Calculated properties

- [Au(OH)(H₂O)₃]2+ cation in aqueous media, square planar, singlet: B3LYP-D4/C-PCM with 12 explicit outer waters mean Au–OH bond distance 1.968 Å, mean gold–oxygen distance for inner-sphere water ligands 2.024 Å, mean count of donated hydrogen bonds to outer-sphere water 7, avg. no. of H-bonds accepted from outer H₂O 2
- aqueous-phase [Au(OH)₂(H₂O)₂]+, square planar, singlet: B3LYP-D4/C-PCM with 12 explicit outer waters mean Au–OH bond distance 1.970 Å, mean gold–oxygen distance for inner-sphere water ligands 2.048 Å, mean count of donated hydrogen bonds to outer-sphere water 6, avg. no. of H-bonds accepted from outer H₂O 3.7